{"formula": "SrGe2I6", "sg": "C2/m, monoclinic", "case": "sheet, 2 ML", "xc": "rev-vdW-DF2", "ionization energy [eV]": 6.31}
{"formula": "Ge3Se4", "sg": "C2/m", "case": "(010) surface, 5.6 Å film", "xc": "HSE", "remark": "doubtful: this k-mesh is coarse for a metal", "ionization energy [eV]": 4.83}
{"formula": "Li3SbNi2O6", "sg": "C2/m, monoclinic", "case": "(010) slab, film 8.9 angstroms in thickness", "xc": "r²SCAN", "ionization energy [eV]": 5.25}
{"formula": "ZrSnSe4", "sg": "Cmc2_1, orthorhombic", "case": "sheet, 2 ML", "xc": "HSE06+D3(BJ)", "ionization energy [eV]": 5.24}
{"formula": "CuZn2P2O8", "sg": "P-1, triclinic", "case": "(001) slab, film 12.3 angstroms in thickness", "xc": "vdW-DF-C09", "ionization energy [eV]": 7.13}
{"formula": "BaIrSbO6", "sg": "P312, trigonal", "case": "(11-20) slab, film 5.3 angstroms in thickness", "xc": "r²SCAN", "ionization energy [eV]": 5.59}
{"formula": "YNbN2", "sg": "Pnma", "case": "(100) surface, 5.6 Å film", "xc": "HSE", "remark": "doubtful: this k-mesh is coarse for a metal", "ionization energy [eV]": 3.77}
{"formula": "LiAuS2", "sg": "C2/m, monoclinic", "case": "(100) slab, film 16.8 angstroms in thickness", "xc": "BLYP", "ionization energy [eV]": 5.70}
{"formula": "Sr3SSe2", "sg": "P-3m1", "case": "(11-20) surface, 8.7 Å film", "xc": "HSE", "ionization energy [eV]": 4.75}
{"formula": "In2Ga3N3As2", "sg": "Cm, monoclinic", "case": "(010) slab, film 7.2 angstroms in thickness", "xc": "GGA-PBEsol", "ionization energy [eV]": 5.15}
{"formula": "Pb4CdTe5", "sg": "C2/m", "case": "(100) surface, 7.7 Å film", "xc": "HISS", "ionization energy [eV]": 5.08}
{"formula": "ordered Cs0.5Rb0.5HCl2", "sg": "I422, tetragonal", "case": "(100) slab, film 10.7 angstroms in thickness", "xc": "SG4", "ionization energy [eV]": 6.70}
{"formula": "magnesium boron nitride", "sg": "P4/mmm, tetragonal", "case": "(110) slab, film 4.4 angstroms in thickness", "xc": "HSE12s", "ionization energy [eV]": 4.83}
{"formula": "TiGa2F8", "sg": "C2/m, monoclinic", "case": "(010) slab, film 3.4 angstroms in thickness", "xc": "HISS+SOC", "ionization energy [eV]": 9.91}
{"formula": "WMo2Se3Te3", "sg": "Cm, monoclinic", "case": "sheet, 1L", "xc": "MS0", "remark": "doubtful", "ionization energy [eV]": 4.96}
{"formula": "Tl2ZnF4", "sg": "I4/mmm, tetragonal", "case": "(100) slab, film 4.1 angstroms in thickness", "xc": "LDA", "ionization energy [eV]": 6.66}